{"formula": "1T-titanium ditelluride", "sg": "P-3m1, no. 164", "case": "r2SCAN structure", "xc": "r2SCAN with spin–orbit coupling", "remark": "without dispersion, so weakly bound layers or chains may lie too far apart; the lattice has imaginary phonons at 295 K in one or more functionals", "ballistic-limit conductance per cross-sectional area, current crossing the (0001) plane [×10¹⁵ S/m²]": 0.0963, "ballistic-limit conductance per cross-sectional area, current crossing the (10-10) plane [×10¹⁵ S/m²]": 0.249, "ballistic-limit conductance per cross-sectional area, current crossing the (11-20) plane [×10¹⁵ S/m²]": 0.256, "ballistic-limit conductance per cross-sectional area, current crossing the (10-11) plane [×10¹⁵ S/m²]": 0.231}
{"formula": "WNiP2", "sg": "P63/mmc, no. 194", "case": "r2SCAN structure", "xc": "HSE06", "ballistic-limit conductance per cross-sectional area, current crossing the (0001) plane [×10¹⁵ S/m²]": 0.310, "ballistic-limit conductance per cross-sectional area, current crossing the (10-10) plane [×10¹⁵ S/m²]": 0.289, "ballistic-limit conductance per cross-sectional area, current crossing the (11-20) plane [×10¹⁵ S/m²]": 0.285, "ballistic-limit conductance per cross-sectional area, current crossing the (10-11) plane [×10¹⁵ S/m²]": 0.294}
{"formula": "Ta3Ga2", "sg": "P4/mbm, no. 127", "case": "r2SCAN structure", "xc": "r2SCAN with spin–orbit coupling", "ballistic-limit conductance per cross-sectional area, current crossing the (001) plane [×10¹⁵ S/m²]": 0.548, "ballistic-limit conductance per cross-sectional area, current crossing the (100) plane [×10¹⁵ S/m²]": 0.300, "ballistic-limit conductance per cross-sectional area, current crossing the (110) plane [×10¹⁵ S/m²]": 0.285, "ballistic-limit conductance per cross-sectional area, current crossing the (101) plane [×10¹⁵ S/m²]": 0.497, "ballistic-limit conductance per cross-sectional area, current crossing the (111) plane [×10¹⁵ S/m²]": 0.462}
{"formula": "strontium", "sg": "Im-3m, no. 229", "case": "r2SCAN structure", "xc": "PBEsol", "ballistic-limit conductance per cross-sectional area, current crossing the (001) plane [×10¹⁵ S/m²]": 0.226, "ballistic-limit conductance per cross-sectional area, current crossing the (110) plane [×10¹⁵ S/m²]": 0.220, "ballistic-limit conductance per cross-sectional area, current crossing the (111) plane [×10¹⁵ S/m²]": 0.223}
{"formula": "CsCl-type IrGa", "case": "r2SCAN structure", "xc": "r2SCAN with spin–orbit coupling", "ballistic-limit conductance per cross-sectional area, current crossing the (001) plane [×10¹⁵ S/m²]": 0.423, "ballistic-limit conductance per cross-sectional area, current crossing the (110) plane [×10¹⁵ S/m²]": 0.396, "ballistic-limit conductance per cross-sectional area, current crossing the (111) plane [×10¹⁵ S/m²]": 0.401}
{"formula": "CrB-type niobium monoboride", "case": "r2SCAN structure, axes c < a < b", "xc": "r2SCAN with spin–orbit coupling", "ballistic-limit conductance per cross-sectional area, current crossing the (001) plane [×10¹⁵ S/m²]": 0.562, "ballistic-limit conductance per cross-sectional area, current crossing the (100) plane [×10¹⁵ S/m²]": 0.441, "ballistic-limit conductance per cross-sectional area, current crossing the (010) plane [×10¹⁵ S/m²]": 0.552, "ballistic-limit conductance per cross-sectional area, current crossing the (110) plane [×10¹⁵ S/m²]": 0.457, "ballistic-limit conductance per cross-sectional area, current crossing the (101) plane [×10¹⁵ S/m²]": 0.492, "ballistic-limit conductance per cross-sectional area, current crossing the (011) plane [×10¹⁵ S/m²]": 0.562}
{"formula": "NbPdSi", "sg": "Pnma, no. 62", "case": "r2SCAN structure, axes b < a < c", "xc": "LAK", "ballistic-limit conductance per cross-sectional area, current crossing the (111) plane [×10¹⁵ S/m²]": 0.385}
{"formula": "LaMgRh", "sg": "Pnma, no. 62", "case": "r2SCAN structure, axes b < a < c", "xc": "r2SCAN", "ballistic-limit conductance per cross-sectional area, current crossing the (111) plane [×10¹⁵ S/m²]": 0.321}
{"formula": "Pt3Bi2Se2", "sg": "I213, no. 199", "case": "r2SCAN structure", "xc": "LAK", "ballistic-limit conductance per cross-sectional area, current crossing the (001) plane [×10¹⁵ S/m²]": 0.232, "ballistic-limit conductance per cross-sectional area, current crossing the (110) plane [×10¹⁵ S/m²]": 0.227, "ballistic-limit conductance per cross-sectional area, current crossing the (111) plane [×10¹⁵ S/m²]": 0.229}
{"formula": "TlCu2Se2", "sg": "I4/mmm, no. 139", "case": "r2SCAN structure", "xc": "LAK", "ballistic-limit conductance per cross-sectional area, current crossing the (001) plane [×10¹⁵ S/m²]": 0.150, "ballistic-limit conductance per cross-sectional area, current crossing the (100) plane [×10¹⁵ S/m²]": 0.387, "ballistic-limit conductance per cross-sectional area, current crossing the (110) plane [×10¹⁵ S/m²]": 0.381, "ballistic-limit conductance per cross-sectional area, current crossing the (101) plane [×10¹⁵ S/m²]": 0.376, "ballistic-limit conductance per cross-sectional area, current crossing the (111) plane [×10¹⁵ S/m²]": 0.377}
{"formula": "SrCd", "sg": "Pm-3m", "case": "r2SCAN structure", "xc": "r2SCAN with spin–orbit coupling", "ballistic-limit conductance per cross-sectional area, current crossing the (001) plane [×10¹⁵ S/m²]": 0.476, "ballistic-limit conductance per cross-sectional area, current crossing the (110) plane [×10¹⁵ S/m²]": 0.538, "ballistic-limit conductance per cross-sectional area, current crossing the (111) plane [×10¹⁵ S/m²]": 0.575}
{"formula": "ε1-copper germanide", "sg": "Pmmn, no. 59", "case": "r2SCAN structure, axes a < c < b", "xc": "LAK", "ballistic-limit conductance per cross-sectional area, current crossing the (111) plane [×10¹⁵ S/m²]": 0.796}
{"formula": "Y4PtGa12", "sg": "Im-3m, no. 229", "case": "r2SCAN structure", "xc": "r2SCAN", "ballistic-limit conductance per cross-sectional area, current crossing the (001) plane [×10¹⁵ S/m²]": 0.281, "ballistic-limit conductance per cross-sectional area, current crossing the (110) plane [×10¹⁵ S/m²]": 0.279, "ballistic-limit conductance per cross-sectional area, current crossing the (111) plane [×10¹⁵ S/m²]": 0.286}
{"formula": "BaTl2", "sg": "P63/mmc, no. 194", "case": "r2SCAN structure", "xc": "r2SCAN", "ballistic-limit conductance per cross-sectional area, current crossing the (0001) plane [×10¹⁵ S/m²]": 0.0536, "ballistic-limit conductance per cross-sectional area, current crossing the (10-10) plane [×10¹⁵ S/m²]": 0.0782, "ballistic-limit conductance per cross-sectional area, current crossing the (11-20) plane [×10¹⁵ S/m²]": 0.0786, "ballistic-limit conductance per cross-sectional area, current crossing the (10-11) plane [×10¹⁵ S/m²]": 0.0742}
{"formula": "La3Al", "sg": "Pm-3m, no. 221", "case": "r2SCAN structure", "xc": "HSE06", "remark": "the lattice has imaginary phonons at 295 K in one or more functionals", "ballistic-limit conductance per cross-sectional area, current crossing the (001) plane [×10¹⁵ S/m²]": 0.610, "ballistic-limit conductance per cross-sectional area, current crossing the (110) plane [×10¹⁵ S/m²]": 0.638, "ballistic-limit conductance per cross-sectional area, current crossing the (111) plane [×10¹⁵ S/m²]": 0.650}
{"formula": "antiperovskite Ni3InN", "case": "r2SCAN structure", "xc": "r2SCAN with spin–orbit coupling", "ballistic-limit conductance per cross-sectional area, current crossing the (001) plane [×10¹⁵ S/m²]": 0.344, "ballistic-limit conductance per cross-sectional area, current crossing the (110) plane [×10¹⁵ S/m²]": 0.357, "ballistic-limit conductance per cross-sectional area, current crossing the (111) plane [×10¹⁵ S/m²]": 0.369}
{"formula": "half-Heusler MgNiSb", "sg": "F-43m, no. 216", "xc": "RPBE", "remark": "not checked against measurements", "ballistic-limit conductance per cross-sectional area, current crossing the (001) plane [×10¹⁵ S/m²]": 0.692, "ballistic-limit conductance per cross-sectional area, current crossing the (110) plane [×10¹⁵ S/m²]": 0.675, "ballistic-limit conductance per cross-sectional area, current crossing the (111) plane [×10¹⁵ S/m²]": 0.710, "average Sharvin conductance per unit area over all plane orientations [×10¹⁵ S/m²]": 0.693}
{"formula": "Zr2Al3", "sg": "Fdd2, no. 43", "case": "r2SCAN structure, axes c < a < b", "xc": "r2SCAN with spin–orbit coupling", "ballistic-limit conductance per cross-sectional area, current crossing the (111) plane [×10¹⁵ S/m²]": 0.429}
{"formula": "B2 CuBe", "xc": "HSE06", "remark": "not checked against measurements", "ballistic-limit conductance per cross-sectional area, current crossing the (001) plane [×10¹⁵ S/m²]": 1.15, "ballistic-limit conductance per cross-sectional area, current crossing the (110) plane [×10¹⁵ S/m²]": 1.16, "ballistic-limit conductance per cross-sectional area, current crossing the (111) plane [×10¹⁵ S/m²]": 1.23, "average Sharvin conductance per unit area over all plane orientations [×10¹⁵ S/m²]": 1.18}
{"formula": "ZrCoP", "sg": "Pnma, no. 62", "case": "r2SCAN structure, axes b < a < c", "xc": "HSE06", "remark": "its Fermi surface is small, so slight doping could change this greatly", "ballistic-limit conductance per cross-sectional area, current crossing the (111) plane [×10¹⁵ S/m²]": 0.0554}
{"formula": "pentatitanium trisilicide", "sg": "P63/mcm, no. 193", "xc": "RPBE", "remark": "not checked against measurements", "ballistic-limit conductance per cross-sectional area, current crossing the (0001) plane [×10¹⁵ S/m²]": 0.388, "ballistic-limit conductance per cross-sectional area, current crossing the (10-10) plane [×10¹⁵ S/m²]": 0.280, "ballistic-limit conductance per cross-sectional area, current crossing the (11-20) plane [×10¹⁵ S/m²]": 0.277, "ballistic-limit conductance per cross-sectional area, current crossing the (10-11) plane [×10¹⁵ S/m²]": 0.369, "average Sharvin conductance per unit area over all plane orientations [×10¹⁵ S/m²]": 0.335}
{"formula": "BaPt4Ge12", "sg": "Im-3", "case": "r2SCAN structure", "xc": "r2SCAN", "ballistic-limit conductance per cross-sectional area, current crossing the (001) plane [×10¹⁵ S/m²]": 0.382, "ballistic-limit conductance per cross-sectional area, current crossing the (110) plane [×10¹⁵ S/m²]": 0.386, "ballistic-limit conductance per cross-sectional area, current crossing the (111) plane [×10¹⁵ S/m²]": 0.388}
{"formula": "L12 ScPd3", "sg": "Pm-3m, no. 221", "xc": "RPBE", "remark": "not checked against measurements", "ballistic-limit conductance per cross-sectional area, current crossing the (001) plane [×10¹⁵ S/m²]": 0.562, "ballistic-limit conductance per cross-sectional area, current crossing the (110) plane [×10¹⁵ S/m²]": 0.608, "ballistic-limit conductance per cross-sectional area, current crossing the (111) plane [×10¹⁵ S/m²]": 0.639, "average Sharvin conductance per unit area over all plane orientations [×10¹⁵ S/m²]": 0.607}
{"formula": "LuRhGe", "sg": "Pnma, no. 62", "case": "r2SCAN structure, axes b < a < c", "xc": "r2SCAN", "ballistic-limit conductance per cross-sectional area, current crossing the (111) plane [×10¹⁵ S/m²]": 0.341}